Simulation summary

Formula  Case  Theory  Remark  ⁷¹Ga quadrupole coupling constant (C_Q) [MHz]
a-InGaZnO4 (low density, 5.53 g/cc)  Ga atom (bonded to 4 O; 2.37 Å from the defect) at interstitial H (charge +1; as a hydroxyl; nearest metals Ga at 2.4 Å, Ga at 2.6 Å, Zn at 2.6 Å, Zn at 2.9 Å and Ga at 3.0 Å)  HSE06 on r2SCAN geometries  such values missed their lab check; a learned potential made the glass  -19.4